First-principles data

Compound	System	Method	Remark	Result
atomic F adsorbed on α-cristobalite SiO2(101) with 4.9 Si-CH3 per nm²	coverage 0.61 per nm²	HSE06-D3//r2SCAN+rVV10	not checked against measurements; at best metastable, as a reacted form is lower in r2SCAN+rVV10; a bond of the surface opens	adsorption energy, defined as E(adsorbate/surface) − E(surface) − E(free adsorbate) -0.56 eV; energy of adsorption from half an isolated F2 molecule 0.22 eV
tricarbonyl(2,3-dimethylbutadiene)ruthenium adsorbed on Si(100)-(2×1), with one OH and one H on each dimer, and every OH on the same side of the row	intact molecule, surface coverage 0.85 nm^-2	ωB97M-V//r2SCAN+rVV10	not checked against measurements	adsorption energy, defined as E(adsorbate/surface) − E(surface) − E(free adsorbate) -0.73 eV
HI on an amorphous Al2O3 film surface with [OH] = 7.2 nm⁻²	intact molecule, surface coverage 0.90 nm^-2	RPBE-D3//r2SCAN+rVV10	not checked against measurements; one small patch, and a learned potential made the glass; the surface is metastable, as it has a lower form; at best metastable, as a reacted form is lower in r2SCAN+rVV10	adsorption energy, defined as E(adsorbate/surface) − E(surface) − E(free adsorbate) -0.46 eV